DFT results

According to rev-vdW-DF2, TbAgTe<sub>2</sub> [P-42<sub>1</sub>m] has a density ρ of 7.44 g/cm3 and a decomposition energy (negative if stable) of 20 meV atom⁻¹.
According to r²SCAN, Ca<sub>3</sub>Ga<sub>3</sub>Al [Imm2] has a density ρ of 3.44 g/cm3, a decomposition energy (negative if stable) of 26 meV atom⁻¹, an E<sub>coh</sub> per atom of 3.12 eV/atom and a Fermi-level density of states of 0.43 per eV per atom.
According to r²SCANh, Sr<sub>16</sub>HfGe<sub>15</sub>O<sub>48</sub> [Fm-3m] has a density ρ of 6.45 g/cm3 and a decomposition energy (negative if stable) of 74 meV atom⁻¹.
At the HSE level, Ga8SbAs7 [F-43m] shows a density ρ of 5.28 g/cm3 and a decomposition energy (negative if stable) of 18 meV atom⁻¹.
At the r²SCAN level, Ti2Ta3Mo4 [I4/mmm] shows a density ρ of 11.36 g/cm3, a decomposition energy (negative if stable) of 30 meV atom⁻¹, an E<sub>coh</sub> per atom of 6.33 eV/atom and a Fermi-level density of states of 0.81 per eV per atom.
Measurements on BiTaO4 (phase not stated) find a density of 9.149 g/cm³ (from XRD lattice parameters). At the r²SCAN level, triclinic bismuth tantalate shows a density ρ of 9.22 g/cm3, a decomposition energy (negative if stable) of 8 meV atom⁻¹ and an E<sub>coh</sub> per atom of 5.99 eV/atom.
At the r²SCAN level, Ca<sub>3</sub>LaP<sub>3</sub> [R3c] shows a density ρ of 3.37 g/cm3, a decomposition energy (negative if stable) of 6 meV atom⁻¹ and an E<sub>coh</sub> per atom of 4.38 eV/atom.
According to r²SCAN+rVV10, MgHgSeS [R3m] has a density ρ of 5.44 g/cm3, a decomposition energy (negative if stable) of 99 meV atom⁻¹ and an E<sub>coh</sub> per atom of 2.96 eV/atom.